r2SCAN meta-GGA predicts that tetragonal Hf5Ag3 (P4/mmm, tetragonal) (on the lattice of Hf5Zn3) has a mean distance to the nearest neighbour of 2.899 Å and a mean distance from the Ag site to its first shell of neighbours of 2.946 Å.
r2SCAN meta-GGA predicts that MoSi2 (Cmcm) (on the lattice of TiSi2) has a mean distance to the nearest neighbour of 2.490 Å and a mean distance from the Mo site to its 10 nearest neighbours of 2.656 Å.
GGA-PBEsol predicts that RhCo3 (P-6m2) (+1% uniaxial strain along [0001], other dimensions held) has a mean distance to the nearest neighbour of 2.472 Å, a shortest distance from Rh to its first shell of neighbours of 2.553 Å and a longest distance from Rh to its first shell of neighbours of 2.587 Å.
r2SCAN meta-GGA predicts that tetragonal BaCu2As2 (P4/nmm, tetragonal) (on the lattice of BaCu2Sb2) has a mean distance to the nearest neighbour of 2.774 Å and a mean distance from the As site to its first shell of neighbours of 2.656 Å.
r2SCAN meta-GGA predicts that CdHg2Zn2S5 (C2221) (on the lattice of MgHg2Zn2S5) has a mean distance to the nearest neighbour of 2.405 Å and a mean distance from the Cd site to its 4 nearest neighbours of 2.523 Å.
GGA-PBEsol gives tetragonal Ti5Co4Ag (P4/mmm, tetragonal) (on the lattice of Ti5Co4Cu) a mean distance to the nearest neighbour of 2.528 Å and a mean distance from the Ag site to its 14 nearest neighbours of 2.905 Å.
r2SCAN+rVV10 predicts that orthorhombic GeS (+3.6% shear strain between [010] and [001]) has a mean distance to the nearest neighbour of 2.409 Å, a shortest distance from S to its first shell of neighbours of 2.409 Å and a longest distance from S to its first shell of neighbours of 2.436 Å.
GGA-PBEsol predicts that tetragonal CdCN2 (I-42d, tetragonal) (on the lattice of ZnCN2) has a mean distance to the nearest neighbour of 1.445 Å and a mean distance from the Cd site to its 4 nearest neighbours of 2.160 Å.
r2SCAN meta-GGA gives trigonal Mg2Hg4SSe5 (P3m1, trigonal) (-3% biaxial strain in the (0001) plane, other dimensions held) a mean distance to the nearest neighbour of 2.554 Å, a shortest distance from Se to its first shell of neighbours of 2.527 Å and a longest distance from Se to its first shell of neighbours of 2.628 Å.
r2SCAN meta-GGA gives tetragonal Sc3Ga2N5 (I-4m2, tetragonal) (on the lattice of In3Ga2N5) a mean distance to the nearest neighbour of 2.069 Å and a mean distance from the Sc site to its 4 nearest neighbours of 2.124 Å.
r2SCAN+D3(BJ) gives trigonal Hf3PtS8 (P-3m1, trigonal) (on the lattice of Hf3PtSe8) a mean distance to the nearest neighbour of 2.532 Å and a mean distance from the S site to its 3 nearest neighbours of 2.532 Å.
r2SCAN meta-GGA gives tetragonal Sn2Cd2S3Te (P4mm, tetragonal) (on the lattice of Pb2Cd2S3Te) a mean distance to the nearest neighbour of 2.600 Å and a mean distance from the Sn site to its 6 nearest neighbours of 3.068 Å.